Q: What does DFT (r2SCAN) give for α-cristobalite germanium oxide in P4_12_12 (+0.8% biaxial strain parallel to (100))?
A: The electron effective mass m* is 0.45 m_e.